Computed values

| formula | space group | case | functional | conduction-band effective mass [mₑ] |
|---|---|---|---|---|
| Zn3S2Se | P3m1 | +2.4% biaxial strain in the (11-20) plane | PBEsol | 0.12 |